DFT results

formula & symmetry & method & result \\
\hline
Sr2SnBi4 & P-4m2 & r2SCAN+rVV10 & electrons per atom (filled shells, Sn 5s) 1.5; band centre from the Fermi level (filled shells, Sn 5s) -7.74 eV; electrons per atom (filled shells, Sn 5p) 2.6; electrons per atom (filled shells, Bi 6s) 1.8; band centre from the Fermi level (filled shells, Bi 6s) -10.74 eV; electrons per atom (filled shells, Bi 6p) 3.7 \\
K2MgNp3O12 & P-1 & r2SCAN+U & electrons per atom (filled shells, K 3p) 6.0; band centre from the valence band top (filled shells, K 3p) -12.41 eV; electrons per atom (filled shells, Np 6d) 1.7; band centre from the valence band top (filled shells, Np 6d) -3.45 eV; electrons per atom (filled shells, Np 5f) 3.5; band centre from the valence band top (filled shells, Np 5f) -1.96 eV \\
Sr3Au2As4 & C2/m & r2SCAN+rVV10 & electrons per atom (filled shells, Au 5d) 9.7; band centre from the Fermi level (filled shells, Au 5d) -5.00 eV; electrons per atom (filled shells, As 4s) 1.8; band centre from the Fermi level (filled shells, As 4s) -10.83 eV; electrons per atom (filled shells, As 4p) 4.2; band centre from the Fermi level (filled shells, As 4p) -2.89 eV \\
YFeB14 & Imma & r2SCAN meta-GGA & electrons per atom (filled shells, Y 4d) 1.8; band centre from the Fermi level (filled shells, Y 4d) -5.16 eV; electrons per atom (filled shells, Fe 3d) 6.6; band centre from the Fermi level (filled shells, Fe 3d) -3.22 eV; electrons per atom (filled shells, B 2p) 2.4; band centre from the Fermi level (filled shells, B 2p) -6.40 eV \\